DFT results

Calculations on SnZnCdSe₄ (space group I-4, no. 82) (-1% isotropic strain within the (001) plane) with HSE yield a calculated E_gap of 1.80 eV. Calculations on NaLiSeO4 (space group I-4) with DFT-LDA (remark: doubtful: it relaxed to a cell whose proportions differ from the given one's by over 8%) yield a calculated E_gap of 3.43 eV. With HSE, we obtain for TaScSrBaO₆ (space group Cm, no. 8) a calculated E_gap of 4.83 eV. With GGA-PBEsol, we obtain for Au2Al2S3Se (space group C2) (on the lattice of Ag2Al2S3Se) a calculated E_gap of 1.60 eV. With DD-RSH-CAM, we obtain for AuBaSeF (space group P4/nmm, no. 129) a calculated E_gap of 1.51 eV. With SCAN+rVV10, we obtain for AlB₆N₄P₃ (space group R3m, no. 160) (+1.5% isotropic strain within the (0001) plane) a calculated E_gap of 0.29 eV. With OFR2, we obtain for VWTiC₃ (space group P3m1, no. 156) (+1% isotropic strain within the (10-10) plane) a calculated E_gap of 0.00 eV. Calculations on orthorhombic lanthanum yttrium oxide with HSE yield a calculated E_gap of 6.33 eV. Calculations on BiRbK₂F₆ (space group R3, no. 146) (+3% isotropic strain within the (11-20) plane) with SCAN+rVV10 yield a calculated E_gap of 5.20 eV. With GGA-PBEsol, we obtain for NiSn (space group P63/mmc) (+0.75% uniaxial strain along [0001]) a calculated E_gap of 0.00 eV. With HSE, we obtain for AlPdPt₂ (space group Fmmm, no. 69) a calculated E_gap of 0.00 eV. Calculations on Te₄As₃PSe₂ (space group Cm, no. 8) with B1WC yield a calculated E_gap of 0.86 eV.